| Crystal | System | Functional | Remark | Clamped-ion permittivity ε_∞,a | Optical dielectric constant along the b axis | High-frequency dielectric constant along c |
|---|---|---|---|---|---|---|
| anatase TiO2 co-doped with 1 Be and 1 W on Ti sites per 16 formula units | lowest-energy config. found, stress σ = 0, s.g. P1, ideal anatase axes a ≤ b | LDA | the same calculation in PBEsol on the r2SCAN+rVV10 structure missed its lab check | 6.64 | 6.56 | 6.02 |
| anatase TiO2 with 1 In for Ti and 1 V for Ti in 16 formula units | lowest arrangement found, stress-free, space group P1, the ideal anatase cell's axes a ≤ b | PBEsol on r2SCAN+rVV10 geometries | this method missed its lab check | 6.68 | 6.52 | 6.16 |
| perovskite-type BaTiO3 in which lead replaces 4 of the barium atoms in 8 formula units | one special quasirandom structure relaxed to zero stress, space group P42mc, pseudocubic a ≤ b ≤ c | PBEsol | the same calculation in PBEsol on the r2SCAN+rVV10 structure missed its lab check | 6.81 | 6.81 | 6.17 |
| anatase TiO2/SnO2 (100) superlattice | 2 and 2 cation planes in turn, stress-free, space group Pmna, the ideal anatase cell's axes | LDA | the same calculation in PBEsol on the r2SCAN+rVV10 structure missed its lab check | 5.03 | 4.98 | 5.05 |
| a (111) superlattice of perovskite BaTiO3 and BaSnO3 | 1 and 1 cation planes in turn, stress-free, space group Fm-3m, pseudocubic axes a ≤ b ≤ c | LDA | the same calculation in PBEsol on the r2SCAN+rVV10 structure missed its lab check | 5.29 | 5.29 | 5.29 |
| 16-formula-unit anatase TiO2 cell containing 1 substitutional Y_Ti and 1 interstitial Li_i | lowest-energy config. found, stress σ = 0, s.g. P1, ideal anatase axes a ≤ b | PBEsol on r2SCAN+rVV10 geometries | this method missed its lab check | 6.47 | 6.43 | 5.95 |
| Ca-deficient perovskite CaTiO3 with 1 Ca-site vacancy and 2 Ca-site Bi per 8 f.u. | lowest-energy ordering sampled, stress-free Pm structure, pseudocubic axes labeled so that a ≤ b ≤ c | PBEsol | the same calculation in PBEsol on the r2SCAN+rVV10 structure missed its lab check | 6.72 | 6.51 | 6.65 |
| Zr- and O-deficient SrZrO3 perovskite (1 V_Zr and 2 V_O in 8 formula units) | most stable configuration found, fully relaxed, P1 symmetry, pseudocubic a ≤ b ≤ c | PBEsol | the same calculation in PBEsol on the r2SCAN+rVV10 structure missed its lab check; the perovskite cell is partly reconstructed | 4.17 | 4.19 | 4.15 |
| rock-salt MgO:Al,Li with 1 Al_Mg and 1 Li_Mg in 16 formula units | most stable configuration found, fully relaxed, I4/mmm symmetry, pseudocubic a ≤ b ≤ c | LDA | the same calculation in PBEsol on the r2SCAN+rVV10 structure missed its lab check | 3.11 | 3.11 | 3.11 |
| rutile TiO2 with 4 P for Ti and 1 Ti vacancy in 12 formula units | lowest arrangement found, stress-free, space group C2, the ideal rutile cell's axes a ≤ b | LDA | the same calculation in PBEsol on the r2SCAN+rVV10 structure missed its lab check; the rutile cell is partly reconstructed | 4.87 | 5.07 | 4.79 |
| perovskite-type SrZrO3 in which hafnium replaces 2 of the zirconium atoms in 8 formula units | one special quasirandom structure relaxed to zero stress, space group P21/m, pseudocubic a ≤ b ≤ c | LDA | the same calculation in PBEsol on the r2SCAN+rVV10 structure missed its lab check | 4.59 | 4.63 | 4.63 |
| rutile-structured TiO2 with Ti-site co-substitution of 2 La and 1 W per 16-f.u. supercell | stress-free P1 cell, most stable atomic arrangement found, axes from the ideal rutile unit cell (a ≤ b) | PBEsol on r2SCAN+rVV10 geometries | this method missed its lab check; the rutile cell is partly reconstructed; the rutile cell can't hold a distortion that may lower it | 6.11 | 6.09 | 6.73 |
| Zr-site co-substituted SrZrO3 perovskite (1 Sc + 1 Ta, 8-f.u. cell) | most stable configuration found, fully relaxed, P-1 symmetry, pseudocubic a ≤ b ≤ c | PBEsol on r2SCAN+rVV10 geometries | this method missed its lab check | 4.66 | 4.69 | 4.70 |
| a (110) superlattice of perovskite SrTiO3 and SrZrO3 | 3 and 1 cation planes in turn, stress-free, space group P21, pseudocubic axes a ≤ b | PBEsol on r2SCAN+rVV10 geometries | this method missed its lab check | 5.68 | 5.73 | 5.31 |
| rutile-structured TiO2 with Ti-site co-substitution of 1 Zn and 1 W per 16-f.u. supercell | minimum-energy configuration among those tried, full stress relaxation, space group 42, ideal-rutile a ≤ b | PBEsol on r2SCAN+rVV10 geometries | this method missed its lab check | 7.22 | 7.22 | 8.37 |
| perovskite (CaTiO3)_8 containing 1 Ca-site Na and 1 O-site F | lowest-energy ordering sampled, stress-free Pm structure, pseudocubic axes labeled so that a ≤ b ≤ c | PBEsol on r2SCAN+rVV10 geometries | this method missed its lab check | 6.08 | 5.81 | 5.98 |